Simulation summary

r²SCAN on HSE06 geometries gives a pair made of N at the C position and a C monovacancy (N_C–V_C) in 4H-carborundum (4H polytype, charge 0, spin 1/2, on the hexagonal site of C and the quasi-cubic site of C, about Cs symmetry) a total spin-up minus spin-down population of the C atoms of 0.36 electrons, a total spin-up minus spin-down population of the N atoms of -0.01 electrons and a total spin-up minus spin-down population of the Si atoms of 0.65 electrons.
DD-PBE0 on HSE06 geometries predicts that Ti on C's site in C in Fd-3m (charge -1, spin 1/2, about D2d symmetry) has a total spin-up minus spin-down population of the C atoms of 0.29 electrons and a total spin-up minus spin-down population of the Ti atoms of 0.71 electrons.
hybrid DFT (HSE06) predicts that C on Si's site next to Zn on Si's site in diamond cubic Si in Fd-3m (charge -1, spin 1/2, about Cs symmetry) has a total spin-up minus spin-down population of the C atoms of 0.01 electrons, a total spin-up minus spin-down population of the Si atoms of 0.87 electrons and a total spin-up minus spin-down population of the Zn atoms of 0.12 electrons.
r²SCAN on HSE06 geometries predicts that C on O's site next to Ge on Si's site in α-quartz SiO2 in P3221 (charge -1, spin 1/2, about C1 symmetry) has a total spin-up minus spin-down population of the C atoms of 0.82 electrons, a total spin-up minus spin-down population of the Ge atoms of 0.03 electrons, a total spin-up minus spin-down population of the O atoms of 0.12 electrons and a total spin-up minus spin-down population of the Si atoms of 0.04 electrons.
PBEsol on HSE06 geometries predicts that a pair made of C at the N position and C at the Si position (C_N–C_Si) in beta-trisilicon tetranitride in P6_3/m, hexagonal (charge 0, spin 1/2, on the N site with 3 Si at a mean 1.73 Å, about Cs symmetry) has a total spin-up minus spin-down population of the C atoms of 0.68 electrons, a total spin-up minus spin-down population of the N atoms of 0.27 electrons and a total spin-up minus spin-down population of the Si atoms of 0.06 electrons.
r²SCAN on HSE06 geometries predicts that C at the O position (C_O) in m-zirconium oxide (charge +1, spin 1/2, on the O site with 3 Zr at a mean 2.09 Å, about C1 symmetry) (remark: this charge is never the stable one) has a total spin-up minus spin-down population of the C atoms of 0.62 electrons, a total spin-up minus spin-down population of the O atoms of 0.25 electrons and a total spin-up minus spin-down population of the Zr atoms of 0.13 electrons.
PBEsol on HSE06 geometries predicts that a pair made of C at the O position and an O monovacancy (C_O–V_O) in hafnium dioxide in Pca2_1, orthorhombic (charge -1, spin 1/2, on the O site with 3 Hf at a mean 2.10 Å and the O site with 4 Hf at a mean 2.18 Å, about C1 symmetry) (remark: this charge is never the stable one; the electron may be partly the host's own) has a total spin-up minus spin-down population of the C atoms of 0.07 electrons, a total spin-up minus spin-down population of the Hf atoms of 0.62 electrons and a total spin-up minus spin-down population of the O atoms of 0.31 electrons.